Simulation summary

MgZnNI in R3m, at 16 GPa / HSE06+D3(BJ) / calculated minimum direct energy gap 1.147 eV
SnHf$_{3}$S$_{8}$ in P$\bar{3}$m1, +3% biaxial strain in the (0001) plane, other dimensions held / PBE0@PBE / calculated band gap 2.49 eV